Formula; Space group; Case; Method; Unit cell dimension a [Å]; Unit-cell parameter b [Å]; Cell parameter along the c axis [Å]; Mass per unit volume [g/cc]; Mean nearest-neighbour (NN) spacing [Å]; Shortest center-to-vertex distance in the Zr coordination polyhedron [Å]
ZrTiH2; Pm; +0.75% biaxial strain in the (001) plane; PBE; 5.765; 3.147; 7.772; 5.005; 1.929; 2.016